First-principles data

monoclinic InZr₂S₄ (P2/m, #10)
functional: r²SCAN+rVV10
energy of formation: -1.5 eV/atom

tetragonal MgMnSb (P4/nmm, #129)
functional: DFT (r2SCAN)
energy of formation: -0.3 eV/atom

trigonal NdAl₂Ge₂ (P3̄m1, #164)
functional: DFT (r2SCAN)
energy of formation: -0.5 eV/atom

CrNiPdPt (I-4m2)
functional: DFT (r2SCAN)
energy of formation: -0.2 eV/atom

monoclinic strontium hafnium sulfide (P2₁/m, #11)
functional: DFT (r2SCAN)
energy of formation: -2.0 eV/atom

monoclinic Ba₃In₂Ge₂ (C2/m, #12)
functional: DFT (r2SCAN)
energy of formation: -0.6 eV/atom

trigonal SrAs₂O₆ (P3̄1m, #162)
functional: DFT (r2SCAN)
energy of formation: -1.9 eV/atom

LaY2Bi2 (P4/mbm)
functional: r²SCAN+rVV10
energy of formation: -0.9 eV/atom

tetragonal Ni₄Cu₃Si (I4/mmm, #139)
functional: DFT (r2SCAN)
energy of formation: -0.2 eV/atom

monoclinic ordered Ba₀.₅Sr₁.₅NH (Cm, #8)
functional: DFT (r2SCAN)
energy of formation: -0.7 eV/atom

Na4Pt3RhO8 (C2/m)
functional: DFT (r2SCAN)
energy of formation: -1.1 eV/atom

orthorhombic YPS (Pnma, #62)
functional: DFT (r2SCAN)
energy of formation: -1.7 eV/atom

tetragonal Mg₄IrCu₃ (P4/mmm, #123)
functional: DFT (r2SCAN)
energy of formation: -0.2 eV/atom

tetragonal ZrInAl₂ (I4̄m2, #119)
functional: DFT (r2SCAN)
energy of formation: -0.4 eV/atom

rhombohedral MnTeS (R3̄m, #166)
functional: r²SCAN+rVV10
energy of formation: -0.6 eV/atom

tetragonal Nb₄Mo₃Mn (P4/mmm, #123)
functional: DFT (r2SCAN)
energy of formation: -0.1 eV/atom

Rb2MgSnF6 (Fm-3m)
functional: DFT (r2SCAN)
energy of formation: -3.0 eV/atom

tetragonal La₃MgAg₂ (P4/mmm, #123)
functional: DFT (r2SCAN)
energy of formation: -0.2 eV/atom

orthorhombic CsNpWO₆ (Imma, #74)
functional: r²SCAN+U
energy of formation: -2.6 eV/atom

cubic TlCu₆O₈Br (Fm3̄m, #225)
functional: DFT (r2SCAN)
energy of formation: -0.8 eV/atom

monoclinic LiTl₂ScBr₆ (P2₁/c, #14)
functional: r²SCAN+rVV10
energy of formation: -1.5 eV/atom

monoclinic Y₆PtSe₃S₂ (C2/m, #12)
functional: DFT (r2SCAN)
energy of formation: -2.0 eV/atom

orthorhombic ordered Sr₀.₅Ca₀.₅VO₃ (Pmc2₁, #26)
functional: r²SCAN+U
energy of formation: -2.9 eV/atom

hexagonal Lu₅In₃ (P6₃/mcm, #193)
functional: DFT (r2SCAN)
energy of formation: -0.4 eV/atom

Cs2MnSiS4 (Fddd)
functional: r²SCAN+rVV10
energy of formation: -1.3 eV/atom

tetragonal Sr₂CuAtO₆ (I4/m, #87)
functional: r²SCAN+U
energy of formation: -1.7 eV/atom

monoclinic K₃Co(CN)₆ (P2₁/c, #14)
functional: DFT (r2SCAN)
energy of formation: -0.2 eV/atom

orthorhombic SrInAl (Pnma, #62)
functional: DFT (r2SCAN)
energy of formation: -0.4 eV/atom

hexagonal Mn₃Fe₃Ge₂ (P6̄m2, #187)
functional: DFT (r2SCAN)
energy of formation: 0.0 eV/atom

tetragonal Mg₂Rh₅SiP₂ (P4/mbm, #127)
functional: DFT (r2SCAN)
energy of formation: -0.7 eV/atom

beta-Ti₂Se
functional: DFT (r2SCAN)
energy of formation: -0.9 eV/atom

tetragonal Tl₂PdI₄ (P4/mmm, #123)
functional: r²SCAN+rVV10
energy of formation: -0.5 eV/atom